cubic ZrO2 (Fm-3m); WC; electron effective mass: 0.78 m_e
Ge4ScBi3Te10 (Pm), ε_biax = +1.5% in the (001) plane; r²SCANh (remark: doubtful: the step to a band edge, which was taken from another method's bands, may not hold here); theoretical band gap: 1.1 eV
CsKO (F-43m), ε_biax = -0.8% in the (111) plane; r²SCAN; theoretical band gap: 2.4 eV
ordered WGe0.5Si0.5O4 (C2/m); PBE; density: 8.175 g/cm³; mean distance to the nearest neighbour: 1.856 Å; lattice constant a: 9.325 Å; lattice constant b: 5.559 Å; lattice constant c: 4.678 Å; β of the conventional cell: 92.34 °
MgZn5O6 (P3m1); HSE06@PBE; theoretical band gap: 2.8 eV
Ga7AlP2As6 (R3), +1.2% biaxial strain in the (0001) plane; PET-OMat-S+D3(BJ) (machine-learned potential); energy relative to the unstrained cell: 2.817 meV/atom; mean in-plane stress, positive in tension: 1.756 GPa
ZnIn2SiO6 (I4/m); r²SCAN+D3(BJ); formation energy: -1.9 eV/atom
ordered Sn0.25Ge0.625Si0.125 (R3m), -3% biaxial (0001) strain at constant perpendicular cell length; GFN1-xTB (tight binding); energy relative to the unstrained cell: 21.15 meV/atom; mean in-plane stress, positive in tension: -4.599 GPa